gaseous Nb(SiMe3)F4⁻, doublet, anion of: tetrafluoro(trimethylsilyl)niobium
functional: ωB97X-D3(BJ)
lowest Hirshfeld spin population on one F atom: 0.00
highest Hirshfeld spin population on one F atom: 0.07